First-principles data

Formula & Symmetry & System & Method & Remark & Result \\
\hline
4H-silicon carbide & - & Co atom occupying a Si lattice site, 4H polytype, charge 0, spin 1/2, on the hexagonal site of Si, about Cs symmetry, nucleus: Co with 4 C at 1.92 to 1.96 Å, part of the defect and with the most spin & HSE06 hybrid DFT & may be spin-contaminated & local spin population from Voronoi analysis 1.468 electrons; local s-channel spin population (PAW-sphere projection) 0.011 electrons; net p-electron spin within the atom's projector augmented-wave sphere 0.002 electrons; integrated d spin density inside the atomic PAW sphere 1.375 electrons \\
Sn substituting for Al at the Σ3 (112)[1-10] symmetric tilt grain boundary in CsCl-type NiAl & - & 4.98 solute atoms per nm² & PBEsol + Landauer transport & the same calculation in r2SCAN missed its lab check on pure metals' clean boundaries; may not be converged & added area-specific resistance vs. the undoped boundary 0.050 fΩ m²; Sharvin-corrected specific resistance 0.331 fΩ m²; mean probability of electron backscattering at the interface 25.8 %; G/A (Landauer) 0.7794 ×10¹⁵ S/m² \\
aqueous [Sn(C6H5O7)(H2O)]⁻ & - & distorted seesaw, singlet, ligand bound by 1 alcohol O and 2 carboxyl O, protonated at carboxyl O; ligand, in any protonation state: citrate & B3LYP-D4/C-PCM with no outer waters & - & largest harmonic vibrational wave number ν̃ 3823 1/cm \\
the gas-phase reaction Hf(CH3O)(MeCp)2(CH3) + Si(NH2)4 → Hf(NHSi(NH2)3)(CH3O)(MeCp)2 + CH4 & - & second reactant: a molecular model of an amino group; surface modeled: silicon nitride & ωB97X-D3(BJ) & - & activation entropy ΔS‡ at 298 K and 1 bar for the singlet pathway from isolated reactants -200.6 J/(mol K); zero-point vibrational energy contribution to the enthalpy of activation from separated reactants along the singlet path -4.1 kJ/mol \\
reaction Rh(cod)(Cp)* + O* → Rh(cyclo[CH2CH2CHCHCH2CHCHCH])(Cp)* + OH* on Rh(111) precovered with 5.1 O per nm² & - & 1.57 nm² cell, cod: 1,5-cyclooctadiene & RPBE//rev-vdW-DF2 & - & energy barrier measured from the isolated adsorbed reactants 1.32 eV \\
zirconium & P6₃/mmc, hexagonal & Y_Zr at the (0001) I2 stacking fault & RPBE on r2SCAN geometries & not checked against measurements & E_seg at the site nearest the fault plane, negative for binding 0.057 eV; minimum segregation energy among sites near the fault, negative if attractive 0.031 eV \\
gas-phase DI process e⁻ + P(CF₃)₃ → P(CF₃)₂⁺ + CF₃ + 2e⁻ accompanied by isomerization of the fragment ion & - & - & PBE0-D3(BJ)//ωB97X-D3(BJ) & not checked against measurements & 0 K thermochemical limit for the reaction 11.34 eV \\
Cu & Fm-3m & W on Cu's site next to a vacancy of Cu, in the lowest form on its migration path & DFT (PBEsol) & a rival form or path lies close; this method missed its lab check & algebraically smallest eigenvalue of Pij, the elastic dipole tensor (positive if the crystal expands) 1.4 eV; intermediate principal elastic dipole component (sign convention: positive = expansive) 1.4 eV; P1 (elastic dipole principal values ordered P1 ≥ P2 ≥ P3, positive for dilatation of the crystal) 1.9 eV \\
Al substituting for Sc at the Σ5 (310)[001] symmetric tilt grain boundary in L12 Al3Sc & - & 0.95 solute atoms per nm² & r2SCAN meta-GGA & not checked against measurements & segregation energy relative to the equivalent site in bulk Al₃Sc (negative if bound), most stable site -0.94 eV \\
amorphous InGaZnO₄ cooled from the melt at 3 K/ps & - & O atom (bonded to 2 In and 2 Zn at 1.97 to 2.18 Å), no defects, quench #3 & HSE06 on r2SCAN geometries & such values missed their lab check; a learned potential made the glass & ¹⁷O quadrupole coupling C_Q (eQV_zz/h) -2.02 MHz \\
atomic Cl adsorbed on α-quartz SiO2(0001) with 9.7 F per nm² & - & adsorbate loading of 0.70 per nm² & rev-vdW-DF2//r2SCAN+rVV10 & not checked against measurements & adsorption energy (negative if bound) -0.14 eV; adsorption energy with respect to 1/2 Cl₂(g) 1.27 eV \\
AlN(0001) slab with a mixed top termination of 75% Al–NH₂ and 25% Al–NH₃ & - & surface N atom (bonded to 3 H; 2.8 Å above the adsorbate-free surface's top heavy atom) beside reacted HF (split into F (on Al) and H (on N)), coverage = 1.00/nm2 & r2SCAN ΔSCF on r2SCAN+rVV10 geometries & its lab check passed, but had no case like this; the slab has an unscreened polarization field; the slab's own field lowers the top's lines by roughly 0.55 eV against the substrate's; other products may be lower & N 1s core-electron binding energy (CEBE) from the adsorbate-free substrate's vacuum level on a scale anchored to one measured line 403.77 eV; N 1s core-level shift with respect to the substrate line 3.07 eV; initial-state contribution to the substrate-referenced nitrogen 1s binding-energy shift 0.80 eV \\
(110) superlattice composed of the perovskites SrTiO₃ and BaTiO₃ & - & 2 and 2 cation planes in turn, stress-free, space group Pc, pseudocubic axes a ≤ b & DFT (PBEsol) & not checked against measurements; omits the quantum motion that keeps real SrTiO3 non-polar & average Ti polar off-centering along a 0.084 Å; average polar displacement of Ti along b 0.084 Å; average polar displacement of Ti along c 0.065 Å \\
amorphous multicomponent oxide with In, Ga and Zn cations in a mole ratio of 2:1:1 & - & In atom (bonded to 5 O; to 6 O without the defect; 3.22 Å from the defect) at interstitial H (charge +1; as a hydroxyl; nearest metals Ga at 2.5 Å, In at 2.6 Å, In at 2.6 Å, Zn at 2.8 Å and In at 2.9 Å) & HSE06 on r2SCAN geometries & such values missed their lab check, which had only other elements; a learned potential made the glass & quadrupole coupling constant C_Q of ¹¹⁵In 414 MHz \\
gaseous AlH3(CO)⁻ & - & doublet, anion of: carbonyltrihydridoaluminium & ωB97X-D3(BJ) & - & ZPE correction 0.691 eV; minimum harmonic frequency ω_min 119 1/cm; highest ν_harm 1866 1/cm \\
the sublimation Zn2(S2CNEt2)2(Et)2(s) → Zn2(S2CNEt2)2(Et)2(g) & - & molecular crystal, space group P21/c, 2 formula units per primitive cell & r2SCAN+rVV10//rev-vdW-DF2 & the same calculation in rev-vdW-DF2 missed its lab check on differences between like compounds & static energy of sublimation ΔE_sub, phonons and molecular vibrations excluded 173.2 kJ/mol; latent heat of sublimation at 298 K 170.4 kJ/mol \\
amorphous multicomponent oxide with In, Ga and Zn cations in a mole ratio of 1:3:6 & - & Zn atom (neighbours O at 1.87, 1.88 and 1.94 Å; H at 1.66 Å; nearest metal Zn at 3.06 Å; 1.66 Å from the defect) at interstitial H (charge 0; as H on metal; nearest metals Zn at 1.7 Å, Zn at 1.7 Å, Zn at 2.8 Å, Zn at 3.0 Å and Zn at 3.1 Å) & LAK on r2SCAN geometries & a learned potential made the glass; the structure isn't a minimum in HSE06; this form is never the stable one in HSE06 & l = 0 component of the spin population in the atom's PAW augmentation sphere -0.008 electrons; α minus β p-electron population in the atom's PAW sphere 0.015 electrons; on-site d spin population (PAW sphere) 0.059 electrons \\
PdTl2 & I4/mcm & r2SCAN structure & LAK & - & average Fermi velocity 8.04 ×10⁵ m/s \\
GaN(10-10), with one NH2 on each top Ga and one H on each top N & - & band of the Ga-N stretch of NH2 bonded to Ga (mixed with the antisymmetric Ga-N stretch of NH bonded to three Ga; skeletal bend at NH bonded to three Ga; 6 modes per cell), 1.0 nm² cell & DFT (PBEsol) & not checked against measurements & IR band intensity per simulation cell (electric field along the surface normal) 95 km/mol \\
antipolar orthorhombic ZrO₂ (Pbca) with 3.12% of the cations replaced by Sc and 1.56% of the anions by F & - & fully relaxed Zr₃₁ScO₆₃F supercell, one special quasi-random structure & r2SCAN+rVV10 & - & average AIM (Bader) charge of Sc 2.14 e; average AIM (Bader) charge of Zr 2.69 e; average AIM (Bader) charge of O -1.34 e; average AIM (Bader) charge of F -0.82 e \\
an isolated pair of neutral O and Ti atoms & - & lowest electronic state found, relative to the separate atoms & scalar-relativistic PBE0 & not checked against measurements & interaction energy ΔE_int at 0.4 Å 787.0 eV; interaction energy ΔE_int at 0.45 Å 581.6 eV; interaction energy ΔE_int at 0.5 Å 427.4 eV; interaction energy ΔE_int at 0.6 Å 227.1 eV; interaction energy ΔE_int at 0.7 Å 121.0 eV; interaction energy ΔE_int at 0.8 Å 64.72 eV \\
unsupported 8-cation-layer Hf₀.₅Zr₀.₅O₂ (100) slab cleaved from the tetragonal P42/nmc phase & - & top and bottom each with 2 replacement(s) of one O by 2 F per 37 Å² cell, alternating atomic layers of Hf and Zr, (hkl) in the 3.6 × 3.6 × 5.2 Å setting & r2SCAN+rVV10 & not checked against measurements; it may have no barrier to the lower form; rough, as the bare film leaves this phase; only metastable & substitution energy per O replaced with 2 F, relative to the clean slab, with HF as reactant and H₂O as by-product (negative if exothermic) -2.192 eV \\
β-Si3N4 & P63/m & As on N's site, charge +1, spin 1/2, on the N site with 3 Si at a mean 1.73 Å, about C3h symmetry, nucleus: N with 3 Si at 1.73 Å, 5.77 Å from the atom with the most spin, mean of 2 alike & r2SCAN on HSE06 geometries & this charge is never the stable one; in a test radical the isotropic part was over 25% off the all-electron value & ¹⁴N isotropic hyperfine coupling constant 0.79 MHz; axial part b of the ¹⁴N hyperfine interaction (A∥ = a_iso + 2b) 0.39 MHz \\
MoSi2 & I4/mmm & randomly placed Mo atoms on Si sites, 5.8 per 100 lattice sites, or 9% of the Si sites & DFT (PBEsol) & - & typical dNN(Mo–Mo) 2.75 Å; typical shortest Mo–Si distance for each Mo atom 2.57 Å; typical dNN(Si–Si) 2.60 Å \\
W on Hf's site in free-standing monolayer 1T-HfSe2 & - & - & r2SCAN+rVV10 + spin-orbit coupling & such values missed their lab check & acceptor level (0/-) above Ev 0.31 eV; acceptor level (0/-) below Ec 0.47 eV; absolute (0/-1) transition level (vacuum level = 0) -5.41 eV \\
cubic indium arsenide & F4̄3m, cubic & Sb atom occupying an As lattice site, neutral defects at 1e20 cm⁻³ & HSE06 (partly with r2SCAN force constants) + T-matrix and Boltzmann transport & the same calculation in r2SCAN missed its lab check & mean phonon relaxation rate due to defect scattering at 0.5 THz 0.014 ns⁻¹; mean phonon relaxation rate due to defect scattering at 1 THz 0.52 ns⁻¹; mean phonon relaxation rate due to defect scattering at 1.5 THz 17 ns⁻¹; mean phonon relaxation rate due to defect scattering at 2 THz 11 ns⁻¹ \\
amorphous Al₂O₃ with 7.2 OH per 100 Å² of surface & - & reaction O-[C3H7Cl2Si]* + MoO2Cl2 → O-MoOCl2(O[C3H7Cl2Si])* at a full inhibitor layer of trichloro(propyl)silane (bound by Si(nPr)Cl3 + H* → SiC3H7Cl2* + HCl; 2.7 per nm²), less one molecule per cell,, in-plane cell area 1.11 nm², pressure of the gas 10 Pa & transition-state theory on optB88-vdW//r2SCAN+rVV10 & not checked against measurements; from a constrained structure, not a true saddle; one patch of a glass that a learned potential made; the product can fall back, so it assumes a further step that takes 1 s; the slab has a lower form; with estimated vibrations & log10 of the net turnover frequency in s⁻¹ at 250 °C, neglecting competing reactions -4.9; log10 of the net turnover frequency in s⁻¹ at 400 °C, neglecting competing reactions -7.1; log10 of the net turnover frequency in s⁻¹ at 550 °C, neglecting competing reactions -8.4 \\
gas-phase dissociative ionization e⁻ + AlF3(OMe2) → AlF2(OMe2) + F⁺ + 2 e⁻ & - & - & r2SCAN-D4//ωB97X-D3(BJ) & not checked against measurements & 0 K thermochemical limit for the reaction 24.51 eV \\
molybdenum & Im3̄m, cubic & Al_Mo–F_Mo pair (with F off-center), supercell with 108 lattice sites & PBEsol on rescaled r2SCAN geometries & not checked against measurements; may include binding to the vacancy beside F; may not be converged with the k-mesh; only an order of magnitude, with no vibrational entropy & log₁₀ Keq for the pairing reaction X + Y ⇌ XY at 100 °C (dilute limit, concentrations normalized per host atom) 4.6; log₁₀ Keq for the pairing reaction X + Y ⇌ XY at 400 °C (dilute limit, concentrations normalized per host atom) 2.9 \\
I on S's site in free-standing monolayer 2H-MoS2 & - & - & r2SCAN+rVV10 & a further charge may be stable & stable defect charge q (EF = midgap) 1 e \\
amorphous multicomponent oxide with In, Ga and Zn cations in a mole ratio of 1:2:1 & - & Ga atom (bonded to 4 O; 3.38 Å from the defect) at interstitial H (charge +1; as a hydroxyl; nearest metals Zn at 2.4 Å, Zn at 2.5 Å, Zn at 2.7 Å, Ga at 3.1 Å and Ga at 3.1 Å) & r2SCAN meta-GGA & not checked against measurements; a learned potential made the glass; without the cell's charged background, about 0.2 eV higher per unit of positive charge; with the core hole its sign may differ & initial-state contribution to the Ga 1s binding energy shift from the average over Ga atoms in the defect-free film 0.23 eV; Ga 1s binding energy shift in the initial-state approximation, relative to the same atom without the defect 0.06 eV \\
isolated slab with 8 metal-atom layers built from bulk P21/c HfO₂ in the (011) orientation & - & after in-plane lattice relaxation, areas referred to the as-cut slab, bare surfaces & LDA on r2SCAN+rVV10 geometries & not checked against measurements & surface formation energy (mean of both faces) 1.8 J/m²; ΔE_tot w.r.t. the bulk P21/c phase 526.2 meV per cation; absolute value of the vacuum-level discontinuity across the film 0.01 eV \\